Calculated properties

- GdOs2B2 [Fddd]: PBE formation enthalpy -0.45 eV/atom
- NaCuNb2S4 [P3m1]: r2SCANh formation enthalpy -1.24 eV/atom
- Hf4Sb2O13 [Ima2]: r2SCANh formation enthalpy -2.91 eV/atom
- Rb2Pt3O8 [Pmma]: r2SCAN+rVV10 formation enthalpy -0.90 eV/atom
- Li3CrI4Br2 [C2]: r2SCAN+rVV10 formation enthalpy -1.16 eV/atom
- K3InP2 [Ibam]: HSE06 formation enthalpy -0.45 eV/atom
- BaMg2 [I41/amd]: PBE formation enthalpy 0.03 eV/atom [expt.: BaMg2 (MgZn2 type (C14), P63/mmc): formation enthalpy -6.4 kJ/mol (298 K)]
- Cs2PdI2Br4 [I4/mmm]: HSEsol formation enthalpy -1.06 eV/atom